Computed values

* In0.5625Ga0.4375As/In0.375Al0.625As0.9375Sb0.0625 on InP(001): HSE06 with spin–orbit coupling conduction band lineup (In0.375Al0.625As0.9375Sb0.0625 measured from In0.5625Ga0.4375As) 0.662 eV, valence band lineup (In0.5625Ga0.4375As measured from In0.375Al0.625As0.9375Sb0.0625) 0.222 eV, calculated band gap E_g of In0.5625Ga0.4375As 0.601 eV, calculated band gap E_g of In0.375Al0.625As0.9375Sb0.0625 1.49 eV
* InAs/In0.5Al0.5As on In0.75Al0.25As(001): HSE06 with spin–orbit coupling conduction band lineup (In0.5Al0.5As measured from InAs) 0.658 eV, valence band lineup (InAs measured from In0.5Al0.5As) 0.276 eV, calculated band gap E_g of InAs 0.316 eV, calculated band gap E_g of In0.5Al0.5As 1.25 eV
* AgNbO3/CaSnxGe1−xO3 (x = 0.5) heterostructure on CaSn0.5Ge0.5O3(001): a dielectric-dependent hybrid with spin–orbit coupling (remark: this method failed a lab check: barrier for electrons) conduction band lineup (CaSn0.5Ge0.5O3 measured from AgNbO3) 1.30 eV
* NaSbO3/BiGaO3 on SrTiO3(001): a dielectric-dependent hybrid with spin–orbit coupling (remark: this method failed a lab check: barrier for electrons) conduction band lineup (BiGaO3 measured from NaSbO3) 1.57 eV